At the MS1 level, WC [P63/mmc] shows a DOS near EF (about ±0.2 eV) of 0.267 states/eV per atom and a ΔE relative to the WC-type structure of 215.2 meV per atom.
According to BEEF-vdW, rhombohedral Cu3Ti3W [R3m] has a DOS near EF (about ±0.2 eV) of 0.960 states/eV per atom.
According to v2-sregTM, monoclinic Ag7Pt3 [C2/m] (+1.5% biaxial strain in the (001) plane) has a DOS near EF (about ±0.2 eV) of 0.334 states/eV per atom.
At the SOGGA level, monoclinic MnRhSe4 [C2/m] shows a DOS near EF (about ±0.2 eV) of 0.481 states/eV per atom, a spin polarization near the Fermi level of 4.33 % and a max. atomic spin moment ms of 2.919 Bohr magnetons.
At the WC level, orthorhombic AlHf2N5TiW [Imm2] (+2% uniaxial strain along [010], other dimensions held) shows a DOS near EF (about ±0.2 eV) of 0.376 states/eV per atom.
At the PBEsol+SOC level, tetragonal AgAu [P4/nmm] shows a DOS near EF (about ±0.2 eV) of 0.286 states/eV per atom.
At the LDA level, tetragonal Fe2RuV [P4/mmm] shows a DOS near EF (about ±0.2 eV) of 1.219 states/eV per atom, an average Fermi velocity of 3.559 10⁵ m/s, a spin polarization near the Fermi level of -22.38 % and a max. atomic spin moment ms of 0.835 Bohr magnetons.
At the r²SCAN level, 1T-Te2Ti (-3% biaxial strain in the (11-20) plane) shows a DOS near EF (about ±0.2 eV) of 0.411 states/eV per atom and an average Fermi velocity of 4.317 10⁵ m/s.
According to BEEF-vdW, trigonal Al6Cu3Pt [P3m1] (+2.4% biaxial strain in the (0001) plane, other dimensions held) has a DOS near EF (about ±0.2 eV) of 0.313 states/eV per atom, a total energy per atom referenced to zero strain of 13.12 meV per atom and a mean in-plane normal stress in the tension-positive convention of 5.311 GPa.
At the r²SCAN level, Mg2Pt2ZnIn [P-4m2] shows a DOS near EF (about ±0.2 eV) of 0.395 states/eV per atom.
According to GGA-PBEsol, tetragonal Ag6CdGa [P4/mmm] has a DOS near EF (about ±0.2 eV) of 0.304 states/eV per atom.
At the LDA level, tetragonal Ge3InIr4Y2 [P-4m2] shows a DOS near EF (about ±0.2 eV) of 0.573 states/eV per atom.
According to HISS, monoclinic Ag2Ba3Bi4 [C2/m] (on the lattice of Ba3Ag2Sb4) (remark: doubtful: a control may not isolate what it is meant to, or may not be quite as described) has a DOS near EF (about ±0.2 eV) of 0.119 states/eV per atom.
At the mBEEF level, monoclinic Al2NbPtW4 [Pm] shows a DOS near EF (about ±0.2 eV) of 0.546 states/eV per atom.
At the WC level, tetragonal As2CuTb [P4/nmm] shows a DOS near EF (about ±0.2 eV) of 2.305 states/eV per atom, a spin polarization near the Fermi level of -88.15 % and a max. atomic spin moment ms of 5.920 Bohr magnetons.
At the r²SCAN level, orthorhombic ordered Hf0.5Zr0.5CoZn [Amm2] (+1.5% shear strain between [010] and [100]) shows a DOS near EF (about ±0.2 eV) of 0.519 states/eV per atom, a total energy per atom referenced to zero strain of 1.168 meV per atom and a shear stress σs of 1.678 GPa.
According to r²SCAN, tetragonal Nb8Ru [I4/mmm] has a DOS near EF (about ±0.2 eV) of 0.963 states/eV per atom.
At the r²SCAN level, cubic Ni4ScZn [F-43m] shows a DOS near EF (about ±0.2 eV) of 0.583 states/eV per atom.
According to r²SCAN, tetragonal BCCu2In2Rh4 [I4/mmm] (+6.75% shear strain between [110] and [001]) has a DOS near EF (about ±0.2 eV) of 0.304 states/eV per atom, a total energy per atom referenced to zero strain of 5.650 meV per atom and a shear stress σs of 2.196 GPa.
According to TASK, orthorhombic Cu5NiPd3 [Imm2] has a DOS near EF (about ±0.2 eV) of 0.546 states/eV per atom.
According to SCAN, orthorhombic AlPd2Sr2 [Fdd2] has a DOS near EF (about ±0.2 eV) of 0.503 states/eV per atom.
At the optB88-vdW level, tetragonal Ag3Au4Pd [I4/mmm] (+2.4% biaxial strain in the (001) plane) shows a DOS near EF (about ±0.2 eV) of 0.288 states/eV per atom.
According to GGA-PBEsol, Ag7Al [I4/mmm] has a DOS near EF (about ±0.2 eV) of 0.277 states/eV per atom.
According to GGA-PBEsol, orthorhombic CdOZr3 [Cmcm] (on the lattice of MgZr3O) has a DOS near EF (about ±0.2 eV) of 0.741 states/eV per atom, an isotropic shear modulus μ (Hill approximation) of 58.08 GPa, an E_VRH of 149.9 GPa, a VRH Poisson's ratio of 0.290, a longitudinal sound velocity vl (polycrystalline) of 5.157 km s⁻¹ and a transverse acoustic velocity vT in polycrystalline form of 2.802 km s⁻¹.
At the v2-sregTM level, cubic CoRu2Sb [Fm-3m] (+2% biaxial strain in the (111) plane) shows a DOS near EF (about ±0.2 eV) of 0.675 states/eV per atom, an average Fermi velocity of 2.970 10⁵ m/s, a spin polarization near the Fermi level of 62.30 % and a max. atomic spin moment ms of 1.748 Bohr magnetons.
According to HISS, Ba2Cu4Sn3Bi [P-4m2] has a DOS near EF (about ±0.2 eV) of 0.379 states/eV per atom.
According to r2SCAN-L, cubic F6HfNb [Fm-3m] (-0.5% biaxial strain in the (111) plane) has a DOS near EF (about ±0.2 eV) of 1.389 states/eV per atom.
At the LDA level, hexagonal Pd5Pt [P-62m] (on the lattice of PtAg5) shows a DOS near EF (about ±0.2 eV) of 2.658 states/eV per atom.
At the v2-sregTM level, hexagonal Ca3Ga3Ge2Pd [P-62m] (+3% biaxial strain in the (0001) plane, other dimensions held) shows a DOS near EF (about ±0.2 eV) of 0.323 states/eV per atom.
At the r²SCAN level, PrNiSi [I41md] shows a DOS near EF (about ±0.2 eV) of 0.782 states/eV per atom, a spin polarization near the Fermi level of 16.79 % and a max. atomic spin moment ms of 1.923 Bohr magnetons.
At the GGA-PBEsol level, orthorhombic AgBaCuO4Sr [Pmmm] shows a DOS near EF (about ±0.2 eV) of 0.175 states/eV per atom.
According to rMS-RPBEl, tetragonal GaMn2NRu [P4/mmm] has a DOS near EF (about ±0.2 eV) of 0.808 states/eV per atom, a spin polarization near the Fermi level of -26.32 % and a max. atomic spin moment ms of 2.953 Bohr magnetons.